Crystal, Space group, Case, observed, Method, Remark, Result
InGa3P3As, Pm, "neutral Ga vacancy (site 3 of 3), 32-atom cell, from the pure elements", -, PET-OMat-S (machine-learned potential), -, formation energy 3.7 eV
AgInSe2, Pna21, "(010) surface, 4.3 Å film", "bulk AgInSe2 (chalcopyrite, I-42d): band gap = 1.24 eV (300 K)", HSEsol, -, computed minimum vertical band gap 2.507 eV
MgZrSn, P4/nmm, -, -, GGA-PBEsol, -, softest optical mode frequency at q = 0 (negative if unstable) 63.46 1/cm
CdIn2O4, I41/amd, "Y substituting for Cd, 1 in 4", -, r²SCAN, -, substitutional energy -4.8 eV
(001) tetragonal TaNb2 surface, "I4/mmm, #139", 9.8 Å thick, -, HISS+SOC, -, average DOS within approximately ±0.2 eV of the Fermi level 0.661 states/eV per atom
orthorhombic Pt4Zn3Au, "Fmm2, #42", -, -, DFT-LDA, doubtful: it includes the strain energy of another functional's geometry, formation energy referenced to the Pmmn phases of PtZn and PtAu 1.914 meV atom⁻¹
Hf2Ti3CN4, I4mm, -, -, DFT-LDA, doubtful: it includes the strain energy of another functional's geometry, formation energy per atom -1.9 eV atom⁻¹
monoclinic PbGeN6Br2, "Pm, #6", -, -, HSE, doubtful: it relaxed to a cell whose proportions differ from the given one's by over 8%, computed energy band gap 3.6 eV
(10-10) hexagonal Pt5Ni surface, "P-62m, #189", 4.1 Å thick, -, r²SCAN, doubtful, surface energy γ 2.0 J/m^2
monoclinic CaZnTeO5, "C2/c, #15", "neutral Zn-on-Te antisite, cell size N_atoms = 32", -, r²SCAN, doubtful, computed maximum gap around the Fermi energy 2.251 eV; computed occupied-unoccupied gap 0.167 eV
rhombohedral BiAlO3, R3c, "Au substituting for Al, 1 in 8", -, vdW-DF, -, net spin magnetisation per cell 2 Bohr magnetons; maximum spin magnetic moment on a single atom 0.846 Bohr magnetons
EuHg3, -, "(0001) film, about 8 Å thick, with Cd for the outermost Eu", -, r²SCAN, -, work function 3.9 eV
AgCd2InS4, I-42m, "Pb substituting for In, 1 in 5", -, GGA-PBEsol, -, substitutional energy 1.4 eV
paramontroseite VO2, Pnma, "(100) surface, 18.5 Å film", VO2 (P21/c): work function = 4.81 eV, GGA-PBEsol, -, work function 5.7 eV
(100) tetragonal BaPtGa surface, "P4/nmm, #129", 6.9 Å thick, -, rev-vdW-DF2, -, work function 3.0 eV
trigonal W2MoVTe8, "P3m1, #156", "Bi replacing Te (site 3 of 8), 1 out of 24", -, GGA-PBEsol, -, net spin magnetisation per cell 3.947 Bohr magnetons; maximum spin magnetic moment on a single atom 1.555 Bohr magnetons